Simulation summary

When a sheet of Sb4SSe2Te3 (Cm) (1 layer) is calculated with PBE+D3(BJ) (remark: doubtful), the electron affinity is 4.1 eV.